Compound, Symmetry, Theory, Result
Hg₂Au₄S₃, Ibam, r2SCAN+rVV10, atomic volume 22.1 A^3/atom
YbOsB₄, Cmmm, r²SCAN, magnetic moment 0.00 μB/atom
MnAu, Pmn2₁, r²SCAN, D_calc 12.82 g/cm^3; energy relative to the most stable decomposition products 19 meV atom⁻¹; crystal binding energy relative to isolated atoms 3.65 eV atom⁻¹; density of states at the Fermi energy 0.34 per eV per atom
Ba₂PdTeO₆, Fm-3m, r²SCAN, crystal binding energy relative to isolated atoms 4.66 eV atom⁻¹; density of states at the Fermi energy 0.011 per eV per atom
MnTa₄N₅, Cmcm, r²SCAN, atomic volume 10.5 A^3/atom
calcium gallate (CaGa₂O₄), P2₁/c, DD-r2SCANH with spin-orbit coupling, calculated E_gap 6.50 eV
Tm₄Pt₇Al₆, Im-3m, GGA-PBE, D_calc 12.10 g/cm^3; energy relative to the most stable decomposition products 3 meV atom⁻¹; density of states at the Fermi energy 0.41 per eV per atom
MgFe₃O₂(PO₄)₂, P2₁/m, a test of r2SCAN+U's magnetic order (no splitting calculated), mean altermagnetic spin-splitting energy calculated with the HSE06 hybrid functional 0.000 eV